First-principles data

CdTa2O6 in Imm2 by N12 (remark: doubtful) -> electron effective mass m* 0.77 m_e
monoclinic C2MgN2S2 in P21/c, cell parameters taken from C2HgN2S2 by HSE06+D3(BJ) -> computed direct gap Eg,dir 4.399 eV
lithium niobate-type ZnGeO3 by HSE06+BSE -> n at 589 nm including e–h interaction 2.078
monoclinic ZrTaMoSi6 (zirconium tantalum molybdenum silicide) in P2 by r2SCAN -> lattice parameter a 4.783 Å, b lattice parameter 6.592 Å, lattice parameter c 4.810 Å, density 6.740 g/cc, mean nearest-neighbour (NN) spacing 2.559 Å, ∠(a, c) of the conventional cell 119.3 °